Ag₆ZnIn₂ (No. 136) by r2SCAN meta-GGA → electrons per atom (filled shells, In 5p) 2.8, band centre from the Fermi level (filled shells, In 5p) -3.35 eV
ordered Cd₀.₅Zn₀.₅Te (No. 160) by r2SCAN+rVV10 → electrons per atom (filled shells, Te 5p) 5.1, band centre from the valence band top (filled shells, Te 5p) -2.29 eV
C₁₆H₂₃N₃O₆ (No. 1) by r2SCAN+rVV10 → electrons per atom (filled shells, C 2p) 2.6, band centre from the valence band top (filled shells, C 2p) -5.54 eV, electrons per atom (filled shells, H 1s) 0.6, band centre from the valence band top (filled shells, H 1s) -5.83 eV, electrons per atom (filled shells, O 2p) 4.5, band centre from the valence band top (filled shells, O 2p) -4.43 eV
BiSnBS₄ (No. 4) by r2SCAN+rVV10 → electrons per atom (filled shells, B 2p) 2.3, electrons per atom (filled shells, S 3p) 4.5, band centre from the valence band top (filled shells, S 3p) -2.87 eV